First-principles data

[MACE-MPA-0 (machine-learned potential)] HfAg7Au [No. 44]: transverse speed of sound in a polycrystal = 1.526 km/s, elastic Debye temperature = 194.4 K
[PET-MAD-S 1.6 (machine-learned potential)] Ba3CaTeSe3 [Amm2]: transverse speed of sound in a polycrystal = 2.227 km/s, elastic Debye temperature = 223.9 K
[MACE-MPA-0 (machine-learned potential)] Y4Ag4Se3STe4 [Pm]: transverse speed of sound in a polycrystal = 1.546 km/s, elastic Debye temperature = 172.2 K
[MACE-MPA-0+D3(BJ) (machine-learned potential)] YLu3Zn4P4O4 [No. 6]: transverse speed of sound in a polycrystal = 2.808 km/s, elastic Debye temperature = 372.1 K
[DFT (PBEsol)] K5H4F [No. 71]: transverse speed of sound in a polycrystal = 2.679 km/s, elastic Debye temperature = 318.9 K
[DFT (PBEsol)] LaYPt2 [No. 38]: transverse speed of sound in a polycrystal = 1.668 km/s, elastic Debye temperature = 196.9 K
[PET-MAD-S 1.6 (machine-learned potential)] Y4P4TeSe3 [No. 8]: transverse speed of sound in a polycrystal = 2.876 km/s, elastic Debye temperature = 338.0 K
[PET-OMat-S (machine-learned potential)] FeCo3B4 [No. 36]: transverse speed of sound in a polycrystal = 4.538 km/s, elastic Debye temperature = 759.5 K
[SevenNet-l3i5 (machine-learned potential)] MgCd2Hf3N6 [No. 157]: transverse speed of sound in a polycrystal = 2.389 km/s, elastic Debye temperature = 337.2 K
[PET-MAD-S 1.6+D3(BJ) (machine-learned potential)] Zn2Si2PSbAs2 [No. 5]: transverse speed of sound in a polycrystal = 3.045 km/s, elastic Debye temperature = 360.1 K
[SevenNet-0 (machine-learned potential)] Ti2CuNiAl10 [No. 6]: transverse speed of sound in a polycrystal = 2.221 km/s, elastic Debye temperature = 298.5 K
[MACE-MPA-0 (machine-learned potential)] Zn3Cd3Sn5GeAs12 [No. 1]: transverse speed of sound in a polycrystal = 1.905 km/s, elastic Debye temperature = 211.5 K
[Stillinger-Weber (force field)] Zn4SeTeS2 [No. 8]: transverse speed of sound in a polycrystal = 2.709 km/s, elastic Debye temperature = 318.0 K
[DFT (PBEsol)] La3AgO6 [No. 10]: transverse speed of sound in a polycrystal = 2.586 km/s, elastic Debye temperature = 349.6 K
[SevenNet-l3i5 (machine-learned potential)] Mn2Pt10AsP [No. 139]: transverse speed of sound in a polycrystal = 1.493 km/s, elastic Debye temperature = 200.9 K
[SevenNet-l3i5 (machine-learned potential)] Nb4CoPt3Ge4 [No. 6]: transverse speed of sound in a polycrystal = 2.077 km/s, elastic Debye temperature = 277.9 K
[MACE-MPA-0 (machine-learned potential)] BaSr2SnO [No. 123]: transverse speed of sound in a polycrystal = 2.494 km/s, elastic Debye temperature = 265.3 K
[MACE-MPA-0 (machine-learned potential)] HfZrTi4N6 [No. 8]: transverse speed of sound in a polycrystal = 4.258 km/s, elastic Debye temperature = 644.8 K
[PET-MAD-S 1.6 (machine-learned potential)] Au7CdAg2 [No. 12]: transverse speed of sound in a polycrystal = 1.205 km/s, elastic Debye temperature = 155.2 K
[SevenNet-l3i5+D3(BJ) (machine-learned potential)] Y4N2Br5Cl [Cm]: transverse speed of sound in a polycrystal = 1.844 km/s, elastic Debye temperature = 209.5 K
[MACE-MPA-0 (machine-learned potential)] Pt4NiPd5Cu2 [No. 139]: transverse speed of sound in a polycrystal = 2.133 km/s, elastic Debye temperature = 292.1 K
[MACE-MPA-0 (machine-learned potential)] Cs2Sr4BiSbO10 [No. 12]: transverse speed of sound in a polycrystal = 2.740 km/s, elastic Debye temperature = 348.3 K
[PET-OMat-S (machine-learned potential)] CeNiAl3Si [No. 8]: transverse speed of sound in a polycrystal = 3.518 km/s, elastic Debye temperature = 449.7 K
[SevenNet-0 (machine-learned potential)] SrLa2Mg3Pd6Hg3 [No. 22]: transverse speed of sound in a polycrystal = 1.459 km/s, elastic Debye temperature = 174.7 K
[SevenNet-l3i5+D3(BJ) (machine-learned potential)] Sc4HfTiO10 [No. 38]: transverse speed of sound in a polycrystal = 3.618 km/s, elastic Debye temperature = 514.0 K
[SevenNet-0 (machine-learned potential)] Ta2NiPd3Au2 [No. 21]: transverse speed of sound in a polycrystal = 1.771 km/s, elastic Debye temperature = 237.8 K
[DFT (PBEsol)] W2Fe3Si [No. 194]: transverse speed of sound in a polycrystal = 3.252 km/s, elastic Debye temperature = 471.5 K
[MACE-MPA-0 (machine-learned potential)] ordered ZrSe0.5S0.5 [No. 74]: transverse speed of sound in a polycrystal = 2.442 km/s, elastic Debye temperature = 295.5 K
[PET-OMat-S (machine-learned potential)] Zr2WCrMo2 [C2/m]: transverse speed of sound in a polycrystal = 2.528 km/s, elastic Debye temperature = 325.0 K
[rigid-ion Morse (force field)] Mg2Zn2SiGeO8 [No. 8]: transverse speed of sound in a polycrystal = 2.434 km/s, elastic Debye temperature = 361.5 K
[DFT (r2SCAN)] Pt4ZnAu3 [Fmm2]: transverse speed of sound in a polycrystal = 1.431 km/s, elastic Debye temperature = 192.0 K
[optPBE-vdW] BaPdSeS [No. 11]: transverse speed of sound in a polycrystal = 1.756 km/s, elastic Debye temperature = 193.7 K